{"formula": "Hf2Ti6C5", "sg": "R-3m", "xc": "revTPSS", "density of states within about 0.4 eV of the Fermi level [states/eV per atom]": 0.475}
{"formula": "Hf1 N5 Ti4", "sg": "R3̄m", "case": "S-for-N substitution (site 3 of 3), 20% S", "xc": "r²SCAN", "density of states within about 0.4 eV of the Fermi level [states/eV per atom]": 0.483}
{"formula": "As2 In4 N1 P1", "sg": "P1", "case": "O-for-N substitution, 1 in 4", "xc": "r²SCAN", "remark": "doubtful: the average over energy may be far from the value at the Fermi level itself, and can even change the other way", "density of states within about 0.4 eV of the Fermi level [states/eV per atom]": 0.086}
{"formula": "anti-Th3P4-type La₄Sb₃", "xc": "GGA-PBEsol", "density of states within about 0.4 eV of the Fermi level [states/eV per atom]": 0.908}
{"formula": "NbWS3Se", "sg": "Pmm2", "xc": "rSCAN", "density of states within about 0.4 eV of the Fermi level [states/eV per atom]": 0.381}
{"formula": "Mo3ReS8", "sg": "Pmm2", "case": "neutral Mo vacancy (site 2 of 3), 24-atom cell", "xc": "LDA", "density of states within about 0.4 eV of the Fermi level [states/eV per atom]": 0.366}
{"formula": "NbPt2Si3", "sg": "Pmc21", "xc": "r2SCAN+D3(BJ)-ATM+SOC", "density of states within about 0.4 eV of the Fermi level [states/eV per atom]": 0.289}
{"formula": "CaAl2CGe", "sg": "P3m1", "case": "neutral Ge vacancy, 30-atom cell", "xc": "SCAN", "density of states within about 0.4 eV of the Fermi level [states/eV per atom]": 0.249}
{"formula": "AuSb2", "sg": "Pa-3", "case": "Pd substituting for Au, 1 in 8", "xc": "GGA-PBE", "density of states within about 0.4 eV of the Fermi level [states/eV per atom]": 0.431}
{"formula": "SrCu4As2", "sg": "R-3m", "case": "neutral Sr vacancy, 28-atom cell", "xc": "r²SCAN", "density of states within about 0.4 eV of the Fermi level [states/eV per atom]": 0.218}
{"formula": "As2 Ga1 In3 Sb2", "sg": "Pm", "xc": "optB88-vdW", "density of states within about 0.4 eV of the Fermi level [states/eV per atom]": 0.398}
{"formula": "ZnAl", "sg": "R-3m", "case": "neutral Al vacancy, 50-atom cell", "xc": "optB86b-vdW", "remark": "doubtful: the k-mesh, or the interpolation on it, may be too coarse", "density of states within about 0.4 eV of the Fermi level [states/eV per atom]": 0.348}